Simulation summary

(001)-oriented Cr2MoGe6 surface (space group C222, no. 21), film thickness 20.0 Å
functional: PBEsol
remark: doubtful: it includes the strain energy of another functional's geometry
E_surf: 1.40 J m-2